## Sc3CP (Cmcm), (110)-oriented surface, 6.6 Å film
HSE03 results
remark: doubtful: it includes the strain energy of another functional's geometry
surface energy: 1.68 J/m2